Computed values

According to DFT-r2SCAN, the Mn-Co compound Mn3Co (Immm) has an interband ε2 (0.5 eV) of 41, an interband ε2 (0.75 eV) of 27, an interband ε2 (1 eV) of 24, an interband ε2 (1.25 eV) of 26, an interband ε2 (1.5 eV) of 24 and an interband ε2 (2 eV) of 24.
At the DFT-r2SCAN level, the Sr-Mg-Zn compound Sr2Mg3Zn6 (Cmmm) shows an interband ε2 (3 eV) of 5.1 and an interband ε2 (5 eV) of 3.0.
According to DFT-r2SCAN, SrAl3 (P63/mmc) has an interband ε2 (3 eV) of 12 and an interband ε2 (5 eV) of 4.5.
At the DFT-r2SCAN level, the Sr-Zn-Al compound SrZn2Al6 (P4/mmm) shows an interband ε2 (3 eV) of 15 and an interband ε2 (5 eV) of 2.0.
According to DFT-r2SCAN, the Pd-Au-In compound Pd6AuIn2 (C2/m) has an interband ε2 (3 eV) of 8.4 and an interband ε2 (5 eV) of 5.1.
At the DFT-r2SCAN level, the Cu-Au-Al compound Cu4AuAl (C2/m) shows an interband ε2 (0.5 eV) of 55, an interband ε2 (0.75 eV) of 33, an interband ε2 (1 eV) of 19, an interband ε2 (1.25 eV) of 11, an interband ε2 (1.5 eV) of 7.1 and an interband ε2 (2 eV) of 5.3.
At the r2SCAN+rVV10 level, La6Ru2PdBr3 (C2/m) shows an interband ε2 (0.5 eV) of 24, an interband ε2 (0.75 eV) of 22, an interband ε2 (1 eV) of 12, an interband ε2 (1.25 eV) of 8.9, an interband ε2 (1.5 eV) of 8.8 and an interband ε2 (2 eV) of 11.
At the DFT-r2SCAN level, the magnesium platinum gold oxide MgPt2AuO6 (Cmmm) shows an interband ε2 (0.5 eV) of 5.6, an interband ε2 (0.75 eV) of 1.0, an interband ε2 (1 eV) of 0.60, an interband ε2 (1.25 eV) of 0.60, an interband ε2 (1.5 eV) of 0.68 and an interband ε2 (2 eV) of 0.62.
According to DFT-r2SCAN, the Hf-Ti compound HfTi2 (P6/mmm) has an interband ε2 (0.5 eV) of 21, an interband ε2 (0.75 eV) of 56, an interband ε2 (1 eV) of 53, an interband ε2 (1.25 eV) of 34, an interband ε2 (1.5 eV) of 26 and an interband ε2 (2 eV) of 28.
At the DFT-r2SCAN level, the Ce-Ni compound CeNi3 (P63/mmc) shows an interband ε2 (0.5 eV) of 84, an interband ε2 (0.75 eV) of 66, an interband ε2 (1 eV) of 62, an interband ε2 (1.25 eV) of 48, an interband ε2 (1.5 eV) of 42 and an interband ε2 (2 eV) of 31.
According to DFT-r2SCAN, the lanthanum titanium germanide LaTiGe3 (P63/mmc) has an interband ε2 (3 eV) of 19 and an interband ε2 (5 eV) of 11.
According to DFT-r2SCAN, ordered Mg0.75Zn0.25In3 (P4/mmm) has an interband ε2 (0.5 eV) of 135, an interband ε2 (0.75 eV) of 144, an interband ε2 (1 eV) of 113, an interband ε2 (1.25 eV) of 55, an interband ε2 (1.5 eV) of 30 and an interband ε2 (2 eV) of 12.
At the DFT-r2SCAN level, the Ta-Mn-Al compound TaMnAl2 (P4mm) shows an interband ε2 (0.5 eV) of 16, an interband ε2 (0.75 eV) of 16, an interband ε2 (1 eV) of 6.5, an interband ε2 (1.25 eV) of 7.5, an interband ε2 (1.5 eV) of 22 and an interband ε2 (2 eV) of 23.
At the DFT-r2SCAN level, the Sr-Ca-Zn compound Sr2CaZn3 (P4/mmm) shows an interband ε2 (3 eV) of 4.2 and an interband ε2 (5 eV) of 4.2.
At the r2SCAN+rVV10 level, the tin bismuth phosphide SnBiP (C2/m) shows an interband ε2 (3 eV) of 11 and an interband ε2 (5 eV) of 6.6.
At the DFT-r2SCAN level, the titanium cobalt phosphide TiCoP (Pnma) shows an interband ε2 (3 eV) of 16 and an interband ε2 (5 eV) of 8.8.